Simulation summary

* H_i near the interfaces of HfO$_2$ with a SiO$_2$ interlayer on Si(001), 1.3 Å into the amorphous SiO2 from interface 1, the upper (001) face of Si against SiO2, bonded to 1 Si at charge +1, bonded to 1 Si at charge -1, Fermi level at the VBM of Si, against H2 molecules: HISS (remark: one site in one model; its rebonding leaves an atom further out short of a bond; not checked against measurements) defect formation energy in charge state 0 1.20 eV
* non-crystalline In-Zn oxide of metal composition In:Zn = 1:2, O atom (bonded to 2 In and 2 Zn; 2.89 Å from the defect) at interstitial H (charge -1; as H on metal; nearest metals Zn at 1.8 Å, In at 2.0 Å, In at 2.1 Å, Zn at 2.9 Å and Zn at 2.9 Å): HSE06 on r²SCAN geometries (remark: such values missed their lab check; a learned potential made the glass; usually not the lowest form at this charge; includes a lasting rearrangement of the glass) C_Q (e²qQ/h) of ¹⁷O -1.19 MHz
* HfZrO4 in Pc, Ta on Hf's site, polar orthorhombic phase, Hf and Zr in alternate (001) planes, charge -2, spin 1/2, about C1 symmetry, nucleus: Hf with 7 O at 2.06 to 2.44 Å, 3.13 Å from the atom with the most spin: HSE06 hybrid DFT (remark: hardly checked against measurements for such a metal; this charge is never the stable one; the isotropic part lacks core polarization) ¹⁷⁷Hf HFC principal value A$_{ii}$ (lowest in magnitude) 17.0 MHz, hafnium-177 hyperfine interaction tensor eigenvalue with the middle absolute value 20.1 MHz, hafnium-177 hyperfine interaction tensor eigenvalue farthest from zero 29.9 MHz
* hydroxylated m-HfO$_2$($\bar{1}$11) with 2.3 terminal OH, 2.3 bridging OH and 2.3 H$_2$O per nm², Si atom (in C4H13N2Si; bonded to H and 2 N, and to O of the surface) of the adsorbed product of the step O-H* + SiH(NMe2)3 → O-SiH(NMe2)2* + HNMe2, coverage 0.76 per nm²: r²SCAN ΔSCF on r²SCAN+rVV10 geometries (remark: not checked against measurements; the product may have lower forms) Si 2p3/2 binding energy shift referenced to Si bonded to H and 3 N in gaseous SiH(NMe2)3 -0.19 eV, initial-state part of the Si 2p3/2 shift (relative to Si bonded to H and 3 N in gaseous SiH(NMe2)3) 0.79 eV, final-state (screening) part of the Si 2p3/2 shift (relative to Si bonded to H and 3 N in gaseous SiH(NMe2)3) -0.98 eV
* reaction Cu(P(CH3)3)(acac)* + H* → Cu(P(CH3)3)* + Hacac* on Al-terminated θ-CuAl2(001) precovered with 16.4 H per nm², 1.83 nm² cell, Hacac: acetylacetone (enol), acac: acetylacetonate: r²SCAN+rVV10//rev-vdW-DF2 (remark: the same calculation in rev-vdW-DF2 missed its lab check on clean surfaces' barriers; the surface itself rearranges; a bond is so stretched that an adsorbate may be little more than its pieces; the layer rearranges into a higher form than its reference, and a lower one may exist; an adsorbed state may be short-lived; it may split as it lands; the barrier may be far too high, as the path may not begin at the reactant's lowest pose; may include a further rebuilding of the surface; only an estimate, as no saddle converged) E$_{act}$ vs. separately adsorbed reactants 2.31 eV
* B/Lu co-doped rocksalt AlN with 4.17% B and 4.17% Lu on the cation sites, stress-free, one quasi-random Al44B2Lu2N48 cell: HSE06 on r²SCAN+rVV10 geometries (remark: the same calculation in r2SCAN+rVV10 missed its lab check) relative energy with respect to the wurtzite phase 334.0 meV per formula unit
* O vacancy decorated with 2 H atoms in the interfacial region of HfO$_2$ on GaN(0001), 0.8 Å into the amorphous HfO2 from interface 1, the Ga face, (0001), of GaN against HfO2: HISS (remark: one site in one model; includes a wider rearrangement of the stack; not checked against measurements) energy required to remove 2 H as free atoms, with the charge staying at 0 4.96 eV, energy released on binding 2 free H atoms, E$_F$ = E$_{CBM}$ of GaN 4.96 eV
* siloxane-bridged (0001) face of α-quartz SiO$_2$, starting bare, with an added HF loading of 4.9 per nm², recoil ejection of SiF2 from the surface, kick along the outward normal to the group SiF2 as a whole, which has 2 Si-O bonds to the surface and whose Si lies 1.34 Å below the highest atom, 1.44 nm² cell at 0 K, one trajectory after a recoil of 17.77 eV, the departing fragment being the kicked atoms with any ligands that hung on them, less any that have broken away: r²SCAN molecular dynamics (remark: may be off, as the trajectory didn't conserve energy well) force pulling the departing fragment back at t = 214.95 fs -0.17 eV/Å, force pulling the departing fragment back at t = 267.45 fs 0.46 eV/Å, force pulling the departing fragment back at t = 325.45 fs -1.25 eV/Å